Calculated properties

orthorhombic Pca2_1 ZrO$_2$ with Al and Gd on 3.12% and 3.12% of the cation sites and compensating V_O on 1.56% of the O sites, stress-free, one quasi-random Zr30AlGdO63 cell, single domain, axis 1 the long one and 3 along the polarization as counted from fluorite | DFT-LDA (remark: not checked against measurements) | e33 -1.84 C m⁻² | e31 -1.15 C m⁻² | e32 -1.68 C m⁻² | e15 -0.10 C m⁻² | e24 0.89 C m⁻²
polar orthorhombic (Pca21) Hf0.5Zr0.5O2 with Y on 3.12% of the cation sites and Ta on 3.12% of the cation sites, stress-free, one quasi-random Hf15Zr15YTaO64 cell, single domain, axis 1 the long one and 3 along the polarization as counted from fluorite | HSE06 hybrid DFT (remark: not checked against measurements) | e33 -1.38 C m⁻² | e31 -2.07 C m⁻² | e32 -1.60 C m⁻² | e15 -0.33 C m⁻² | e24 0.59 C m⁻²
wurtzite Al$_{0.75}$Sc$_{0.25}$N co-doped with Be on 8.33% of cation sites and O on 8.33% of anion sites, stress-free, one quasi-random Al32Sc12Be4N44O4 cell, single domain | r2SCAN meta-GGA (remark: not checked against measurements) | e33 2.26 C m⁻² | e31 -0.55 C m⁻² | e15 -0.21 C m⁻² | e31,f piezoelectric coefficient of a substrate-clamped film -1.66 C m⁻²
wurtzite GaN doped with 16.7% Sc on the cation sites, (0001) film at -1% biaxial strain, one quasi-random Ga40Sc8N48 cell, single domain | DFT (PBEsol) (remark: not checked against measurements) | e33 0.94 C m⁻² | e31 -0.55 C m⁻² | e15 -0.34 C m⁻² | e31,f piezoelectric coefficient of a substrate-clamped film -0.89 C m⁻²
wurtzite AlN co-doped with Mg (12.5% of cation sites) and Ge (12.5% of cation sites), stress-free, one quasi-random Al36Mg6Ge6N48 cell, single domain | DFT (PBEsol) (remark: not checked against measurements) | e33 1.47 C m⁻² | e31 -0.60 C m⁻² | e15 -0.35 C m⁻² | e31,f piezoelectric coefficient of a substrate-clamped film -1.06 C m⁻²
polar Pca2₁ ZrO$_2$ with cation-site fractions of 6.25% Y and 6.25% Ta, (001) film at 0% biaxial strain, one quasi-random Zr28Y2Ta2O64 cell, single domain, axis 1 the long one and 3 along the polarization as counted from fluorite | DFT (PBEsol) (remark: not checked against measurements) | e33 -1.57 C m⁻² | e31 -1.62 C m⁻² | e32 -1.74 C m⁻² | e15 -0.25 C m⁻² | e24 0.80 C m⁻²
polar orthorhombic (Pca21) HfO2 with Ce on 6.25% of the cation sites, (111) film at +1% biaxial strain, one quasi-random Hf30Ce2O64 cell, single domain, axis 1 the long one and 3 along the polarization as counted from fluorite | DFT-LDA (remark: not checked against measurements) | e33 -1.41 C m⁻² | e31 -1.43 C m⁻² | e32 -1.36 C m⁻² | e15 -0.17 C m⁻² | e24 0.72 C m⁻²
Hf$_{0.5}$Zr$_{0.5}$O$_2$ (Pca2₁) doped with Ce at 18.8% of the cation sublattice, stress-free, one quasi-random Hf13Zr13Ce6O64 cell, single domain, axis 1 the long one and 3 along the polarization as counted from fluorite | r²SCAN+rVV10 (remark: not checked against measurements) | e33 -1.54 C m⁻² | e31 -1.15 C m⁻² | e32 -1.50 C m⁻² | e15 -0.11 C m⁻² | e24 0.70 C m⁻²
polar Pca2₁ ZrO$_2$ containing Sc on 6.25% of cation sites together with compensating O-site vacancies on 1.56% of O sites, (111) film at 0% biaxial strain, one quasi-random Zr30Sc2O63 cell, single domain, axis 1 the long one and 3 along the polarization as counted from fluorite | r2SCAN meta-GGA (remark: not checked against measurements) | e33 -1.18 C m⁻² | e31 -1.60 C m⁻² | e32 -1.71 C m⁻² | e15 -0.25 C m⁻² | e24 0.72 C m⁻²
wurtzite-structure ZnO, (0001) film at 0% biaxial strain, single domain | DFT-LDA (remark: not checked against measurements) | e33 1.32 C m⁻² | e31 -0.69 C m⁻² | e15 -0.53 C m⁻² | e31,f piezoelectric coefficient of a substrate-clamped film -1.37 C m⁻²
polar Pca2₁ Hf$_{0.5}$Zr$_{0.5}$O$_2$ containing Mg on 3.12% of cation sites together with compensating O-site vacancies on 1.56% of O sites, (111) film at +2% biaxial strain, one quasi-random Zr16Hf15MgO63 cell, single domain, axis 1 the long one and 3 along the polarization as counted from fluorite | r2SCAN meta-GGA (remark: not checked against measurements) | e33 -1.27 C m⁻² | e31 -2.76 C m⁻² | e32 -1.85 C m⁻² | e15 -0.43 C m⁻² | e24 0.67 C m⁻²
wurtzite GaN co-doped with Zn (8.33% of cation sites) and Nb (4.17% of cation sites), stress-free, one quasi-random Ga42Zn4Nb2N48 cell, single domain | r2SCAN meta-GGA (remark: not checked against measurements) | e33 0.80 C m⁻² | e31 -0.39 C m⁻² | e15 -0.26 C m⁻² | e31,f piezoelectric coefficient of a substrate-clamped film -0.60 C m⁻²
polar Pca2₁ Hf$_{0.5}$Zr$_{0.5}$O$_2$ with cation-site fractions of 6.25% In and 6.25% Ta, stress-free, one quasi-random Hf14Zr14In2Ta2O64 cell, single domain, axis 1 the long one and 3 along the polarization as counted from fluorite | r2SCAN meta-GGA (remark: not checked against measurements) | e33 -1.45 C m⁻² | e31 -2.26 C m⁻² | e32 -1.66 C m⁻² | e15 -0.34 C m⁻² | e24 0.66 C m⁻²
polar Pca2₁ ZrO$_2$ containing Sr on 6.25% of cation sites together with compensating O-site vacancies on 3.12% of O sites, (001) film at +2% biaxial strain, one quasi-random Zr30Sr2O62 cell, single domain, axis 1 the long one and 3 along the polarization as counted from fluorite | r²SCAN+rVV10 (remark: not checked against measurements) | e33 -2.10 C m⁻² | e31 -2.51 C m⁻² | e32 -2.40 C m⁻² | e15 -0.67 C m⁻² | e24 0.39 C m⁻²
polar orthorhombic (Pca21) Hf0.5Zr0.5O2 with Ce on 6.25% of the cation sites, (111) film at +3% biaxial strain, one quasi-random Hf15Zr15Ce2O64 cell, single domain, axis 1 the long one and 3 along the polarization as counted from fluorite | r²SCAN+rVV10 (remark: not checked against measurements) | e33 -1.94 C m⁻² | e31 -3.55 C m⁻² | e32 -2.44 C m⁻² | e15 -0.51 C m⁻² | e24 0.73 C m⁻²
polar orthorhombic (Pca21) HfO2 with N on 3.12% of the anion sites and F on 3.12% of the anion sites, stress-free, Hf32O60N2F2 cell, single domain, axis 1 the long one and 3 along the polarization as counted from fluorite | r2SCAN meta-GGA (remark: not checked against measurements) | e33 -1.00 C m⁻² | e31 -1.75 C m⁻² | e32 -1.37 C m⁻² | e15 -0.29 C m⁻² | e24 0.57 C m⁻²
wurtzite GaN doped with 8.33% In on the cation sites, (0001) film at +1% biaxial strain, one quasi-random Ga44In4N48 cell, single domain | r²SCAN+rVV10 (remark: not checked against measurements) | e33 0.96 C m⁻² | e31 -0.37 C m⁻² | e15 -0.27 C m⁻² | e31,f piezoelectric coefficient of a substrate-clamped film -0.62 C m⁻²
wurtzite ZnS doped with 16.7% Ca on the cation sites, stress-free, one quasi-random Zn40Ca8S48 cell, single domain | r²SCAN+rVV10 (remark: not checked against measurements; functionals disagree widely) | e33 0.85 C m⁻²
polar Pca2₁ ZrO$_2$ with cation-site fractions of 6.25% Y and 6.25% Nb, (001) film at -2% biaxial strain, one quasi-random Zr28Y2Nb2O64 cell, single domain, axis 1 the long one and 3 along the polarization as counted from fluorite | r²SCAN+rVV10 (remark: not checked against measurements) | e33 -1.02 C m⁻² | e31 -0.95 C m⁻² | e32 -2.00 C m⁻² | e15 -0.05 C m⁻² | e24 0.91 C m⁻²
polar orthorhombic (Pca21) HfO2 with Gd on 6.25% of the cation sites and Ta on 6.25% of the cation sites, stress-free, one quasi-random Hf28Gd2Ta2O64 cell, single domain, axis 1 the long one and 3 along the polarization as counted from fluorite | r2SCAN meta-GGA (remark: not checked against measurements) | e33 -1.36 C m⁻² | e31 -1.97 C m⁻² | e32 -1.50 C m⁻² | e15 -0.30 C m⁻² | e24 0.67 C m⁻²
wurtzite AlN co-doped with Li (12.5% of cation sites) and Hf (25% of cation sites), stress-free, one quasi-random Al30Hf12Li6N48 cell, single domain | HSE06 hybrid DFT (remark: not checked against measurements) | e33 3.29 C m⁻² | e31 -0.72 C m⁻² | e15 -0.17 C m⁻² | e31,f piezoelectric coefficient of a substrate-clamped film -3.25 C m⁻²
Si-doped wurtzite Al$_{0.75}$Sc$_{0.25}$N with Si on 6.25% of cation sites and charge-compensating vacancies on 2.08% of cation sites, (0001) film at +2% biaxial strain, one quasi-random Al32Sc12Si3N48 cell, single domain | DFT (PBEsol) (remark: not checked against measurements) | e33 3.11 C m⁻² | e31 -0.54 C m⁻² | e15 -0.15 C m⁻² | e31,f piezoelectric coefficient of a substrate-clamped film -2.71 C m⁻²
polar orthorhombic (Pca21) ZrO2 with Y on 12.5% of the cation sites and Ta on 12.5% of the cation sites, stress-free, one quasi-random Zr24Y4Ta4O64 cell, single domain, axis 1 the long one and 3 along the polarization as counted from fluorite | HSE06 hybrid DFT (remark: not checked against measurements) | e33 -1.72 C m⁻² | e31 -2.65 C m⁻² | e32 -1.96 C m⁻² | e15 -0.41 C m⁻² | e24 0.63 C m⁻²
wurtzite AlN doped with 8.33% B on the cation sites, (0001) film at -3% biaxial strain, one quasi-random Al44B4N48 cell, single domain | r2SCAN meta-GGA (remark: not checked against measurements) | e33 0.63 C m⁻² | e31 -0.71 C m⁻² | e15 -0.48 C m⁻² | e31,f piezoelectric coefficient of a substrate-clamped film -0.87 C m⁻²